Formula	Case	Method	Remark	Shortest intracluster Rh–Rh distance [Å]	Shortest distance to a surface O atom [Å]	Cluster net charge from Bader analysis [e]	Cluster net spin magnetic moment from Hirshfeld analysis [μ_B]	Cluster adhesion energy referenced to the unrelaxed gas-phase cluster in its supported shape (positive means bound) [eV]
Rh_4/α-MoO₃(010) (clean surface)	lowest-energy flat-lying configuration	r2SCAN+rVV10	-	2.54	1.96	1.67	0.0	7.18
Rh_3/α-Al₂O₃(0001) (clean surface)	lowest-energy flat-lying configuration	r2SCAN+rVV10	the flat form isn't level	2.33	2.23	-0.13	4.9	3.93